Task: estimate the PBEsol result for Ba2CdAsBi in Cmc21.
Answer: shear modulus (Hill average) 19.22 GPa, Young's modulus (Hill average) 48.79 GPa, Poisson's ratio (Hill average) 0.269, longitudinal speed of sound in a polycrystal 3.080 km/s, transverse speed of sound in a polycrystal 1.731 km/s and elastic Debye temperature 175.8 K

Q: What does HSE06 give for ScAlN2 in P-4m2?
A: The shear modulus (Hill average) is 66.31 GPa, the Young's modulus (Hill average) is 176.7 GPa, the energy of mixing from AlN and ScN in the F-43m structure is 111.4 meV/atom, the Poisson's ratio (Hill average) is 0.332, the longitudinal speed of sound in a polycrystal is 8.850 km/s and the transverse speed of sound in a polycrystal is 4.438 km/s.

Task: estimate the EAM (force field) result for Pt2Co5Cu in Cmmm.
Answer: shear modulus (Hill average) 54.80 GPa, Young's modulus (Hill average) 149.9 GPa, highest zone-centre vibration of the computed cell 279.4 cm⁻¹, energy of mixing from PtCu3 and PtCo3 in the I4/mmm structure -0.505 meV/atom, Poisson's ratio (Hill average) 0.368 and longitudinal speed of sound in a polycrystal 4.474 km/s

Task: estimate the PBEsol result for Rb3SF in Pm-3m.
Answer: shear modulus (Hill average) 12.73 GPa, Young's modulus (Hill average) 32.32 GPa, elastic constant C11 54.37 GPa, elastic constant C12 7.91 GPa, elastic constant C44 8.31 GPa and Poisson's ratio (Hill average) 0.270